DFT results

- AlB₄P₃As₂ in R3m: HISS calculated maximum gap around the Fermi energy 1.185 eV, calculated energy gap between occupied and unoccupied states 1.185 eV
- K2NaSbO4 in I-4, (100) surface, 9.2 Å film: PBEsol mean nearest-neighbour (NN) spacing 2.122 Å, z_max − z_min of the slab's atomic positions 7.931 Å, minimum distance between any two atoms 1.879 Å
- Sc₂NiAl₄Ge₂ in I4/mmm, (101) facet, 7.8-Å-thick slab: vdW-DF3-opt1 (remark: doubtful) density of states within about 0.2 eV of the Fermi energy 0.467 states/eV per atom
- CaAgAuSiS4 in C2: r2SCAN hole effective mass (harmonic mean over directions) 0.452 m0, median of the optical transition energies 6.008 eV
- CuHgInTe₃ in Cm, (010) facet, 4.4-Å-thick slab: PET-OMat-S (machine-learned potential) surface energy 0.2 J/m²
- BaPtNiAl₅ in Imm2, (010) facet, 14.4-Å-thick slab: r2SCAN mean nearest-neighbour (NN) spacing 2.540 Å, z_max − z_min of the slab's atomic positions 13.14 Å, minimum distance between any two atoms 2.237 Å
- Pt₂NiCuAl₆ in P3m1, (112̄0) facet, 8.3-Å-thick slab: HSE06 (remark: doubtful: it includes the strain energy of another functional's geometry) surface energy 1.5 J/m²
- Ga₃NP₂ in Imm2, (010) facet, 5.5-Å-thick slab: PBEsol E_vac − E_VBM 5.5 eV
- Au4Cu3Zn in C2/m, Cd substituting for Cu (next to 8 Au and 4 Zn), 1 in 12: BEEF-vdW (remark: doubtful: it includes the strain energy of another functional's geometry) substitutional energy 0.1 eV
- Ni₅Si in P6̄2m, (101̄0) facet, 14.7-Å-thick slab: r2SCAN+rVV10 (remark: doubtful: it includes the strain energy of another functional's geometry) surface energy 3.0 J/m²
- BaAu3Si in P4/nmm: PET-MAD-S 1.6 (machine-learned potential) volume per atom 23 Å3/atom
- Sc3In2Se6, (010) film, about 12 Å thick (on the ordered crystal's own axes), with Bi for the outermost In: HISS+SOC calculated electronic band gap 0.0 eV
- Sr₂NbO₄ in I4/mmm, neutral Ar in an interstitial position (Arᵢ), 35-site supercell: PBEsol density of states within about 0.4 eV of the Fermi energy 0.347 states/eV per atom
- In₆N₂AsPSb₂ in Cm: PET-OMAD-S (machine-learned potential) formation energy 0.2 eV/atom
- ordered Zr₁.₈₇₅Ti₀.₁₂₅Co in Imm2: r2SCAN density of states within about 0.4 eV of the Fermi energy 1.042 states/eV per atom
- Pd₄Ni₂Ge₂Si in Amm2, substitutional Au on the Pd site (AuPd) (site 1 of 3), 1 out of 16: r2SCAN-L (remark: doubtful: it includes the strain energy of another functional's geometry) substitutional energy 1.0 eV
- ordered Sn₀.₅Si₀.₅O₂ in Pmmm: LDA+U electron effective mass m* 0.28 m0
- Al2Se3 in P3m1: LDA calculated E_g (direct) 1.750 eV; vs experiment: Al2Se3 (defect wurtzite, P63mc): band gap = 3.1 eV (300 K)
- magnetite (triiron tetraoxide): PBEsol density of states within about 0.4 eV of the Fermi energy 0.861 states/eV per atom, electron spin polarization in an energy window around E_F -94.03 %, maximum local spin moment 3.148 μ_B; vs experiment: ordered moment = 4 μB (powder, for Fe, 298 K, A (tetrahedral) site, room temperature uncertain)
- Au₂Ag₃Cu₂ in Cmmm: r2SCAN+SOC (remark: doubtful: it includes the strain energy of another functional's geometry) formation energy 0.0 eV/atom
- V₆Mo₅Ir in Immm, neutral antisite Ir on the Mo sublattice (Ir_Mo) (site 2 of 3), 24-site supercell: rMS-RPBEl density of states within about 0.4 eV of the Fermi energy 0.566 states/eV per atom
- Sc₈Ge₃BiTe₄ in R3̄m, substitutional Al on the Ge site (AlGe), 1 out of 6: r2SCAN density of states within about 0.4 eV of the Fermi energy 0.285 states/eV per atom
- AgNi2GaF8 in Cmmm, (100) surface, 10.0 Å film: PBEsol CBM depth below vacuum 6.2 eV
- Ta4CoP in P4/mcc, (101) surface, 7.7 Å film: BEEF-vdW work function Φ 4.4 eV
- ScRu₄Sn₃ in I4/mmm, (100) facet, 4.5-Å-thick slab: r2SCAN surface energy 1.7 J/m²
- AlGaGeO₅ in Cmc2₁: LDA calculated electronic band gap 3.4 eV
- ordered W₀.₇₅Mo₀.₂₅SeTe in Pm, substitutional Br on the Te site (BrTe) (site 3 of 4), 25% Br doping: optB88-vdW density of states within about 0.4 eV of the Fermi energy 0.283 states/eV per atom
- Cu2HgSiSeSTe2 in Cm: LDA (remark: doubtful: it includes the strain energy of another functional's geometry) formation energy -0.2 eV/atom
- NaNiO2 in P21/c, (010) surface, 13.5 Å film: PBEsol surface energy 1.1 J/m²
- MoCo₃ in I4/mmm: r2SCAN density of states within about 0.4 eV of the Fermi energy 0.825 states/eV per atom, electron spin polarization in an energy window around E_F -25.90 %, maximum local spin moment 1.510 μ_B
- YTaGe in P4/nmm, (100) facet, 8.0-Å-thick slab: vdW-DF3-opt1 work function Φ 3.9 eV
- YSc6InN8 in C2/m, O substituting for N (next to 4 Sc and 2 Y), 1 in 16: r2SCAN calculated maximum gap around the Fermi energy 0.977 eV, calculated energy gap between occupied and unoccupied states 0.000 eV